Simulation summary

compound & space group & functional & formation energy [eV/atom] \\
\hline
Sr4SbAsO & #107 & DFT-r2SCAN & -1.8 \\